A Mg_Si center in 3C-SiC (3C polytype, charge 0, spin 1, about C3v symmetry, nucleus: Si with 4 C at 1.84 to 1.89 Å, 1.84 Å from the atom with the most spin, mean of 3 alike) was studied in r2SCAN on HSE06 geometries (remark: the isotropic part lacks core polarization), where its ²⁹Si isotropic hyperfine coupling constant equals 10.9 MHz and its anisotropic HF interaction constant b for ²⁹Si (defined by A∥ = a + 2b) equals 0.28 MHz.